We ran PBEsol on Ag₃LiC₂O₆ (P1) and found that its mean separation ⟨d⟩ between lithium and its 3 closest neighbors is 2.028 Å.